Simulation summary

diffusion of the pair of substitutional Ru and a vacancy on Rh sites in bulk CsCl-type RhAl
functional: DFT (PBEsol)
remark: not checked against measurements
migration energy (Em): 4.12 eV

cubic titanium mononitride (space group #225), vacancy-assisted Sc migration, on the Ti sublattice, in a pair with one Ti vacancy
functional: PBEsol on r²SCAN geometries
remark: not checked against measurements; activation energies built on it missed their lab check
3D migration barrier: 3.97 eV
energy of the highest solute–vacancy exchange transition state above the lowest-energy solute–vacancy pair: 3.97 eV

cubic zirconium monocarbide (space group #225), Si hopping between interstitial positions
functional: PBEsol on r²SCAN geometries
remark: not checked against measurements
3D migration barrier: 2.17 eV
transition-state solution energy of Si, highest saddle, vs. elemental bulk Si: 6.98 eV

Mo3Al (space group Pm-3n), Co migration by the vacancy mechanism, on Mo's site, paired with a vacancy of Mo
functional: PBEsol on r²SCAN geometries
remark: not checked against measurements; an upper bound; activation energies built on it missed their lab check
diffusion barrier along [001]: 2.95 eV
upper bound on the barrier to 3D long-range migration, Em: 3.09 eV
energy of the highest solute–vacancy exchange transition state above the lowest-energy solute–vacancy pair: 2.30 eV